At the DFT (r2SCAN) level, RhSn2 (Cmce) (at 600 K) (remark: metallic, and in good metals electrons carry most of the heat; the lattice part leaves out scattering by electrons, so may be too high) shows a lattice thermal conductivity of 1.9 W/(m K), an isotopically pure lattice thermal conductivity of 1.9 W/(m K), a lattice thermal conductivity in 100 nm grains of 1.5 W/(m K), a lattice thermal diffusivity of 0.96 mm²/s, an isochoric heat capacity of 2.00 MJ/(m³ K) and a heat capacity weighted anharmonic linewidth percent of frequency of 3.9.